Simulation summary

DFT (r2SCAN) gives 6H-Ba3YRu2O9 a net magnetization of 0.00 μ_B/atom.

DFT (r2SCAN) predicts that NiTi3S6 [P-31c, #163] has a net magnetization of 0.03 μ_B/atom.

DFT (r2SCAN) predicts that L12 MnNi3 [Pm-3m] has a net magnetization of 1.39 μ_B/atom. Experiment gives it a saturation moment per atom of 1.1 μB (Cu3Au type, 0 K, ordered).

r2SCAN+rVV10 predicts that RbOsH2Br8 [P-1, #2] has a net magnetization of 0.00 μ_B/atom.